Simulation summary

Crystal, Symmetry, System, Theory, Result
orthorhombic IrSi, Pnma, "V_Ir–Ar complex, Ar next to 1 Ir and 5 Si, host Si displaced off the lattice sites", r2SCAN, "Ar LVM energy (lowest of 3 modes, fixed host) 24 meV; second-lowest of the three local vibrational mode energies of Ar (host atoms fixed) 26 meV; highest Ar vibrational frequency ħω in the rigid-lattice approximation 44 meV"
orthorhombic TiSi, Pnma, "diffusion of interstitial Ar, at the highest saddle for diffusion along [010], Ar next to 3 Ti and 2 Si, host Ti displaced off the lattice sites", r2SCAN, lower Ar vibrational frequency ħω normal to the jump path in a rigid host lattice 38 meV; vibrational quantum of Ar for the higher of two modes orthogonal to the reaction coordinate (rigid host) 50 meV
hexagonal Ti5Si3, P63/mcm, "Ar at an interstitial site, most stable site, Ar next to 6 Ti", r2SCAN, "Ar LVM energy (lowest of 3 modes, fixed host) 25 meV; second-lowest of the three local vibrational mode energies of Ar (host atoms fixed) 25 meV; highest Ar vibrational frequency ħω in the rigid-lattice approximation 26 meV"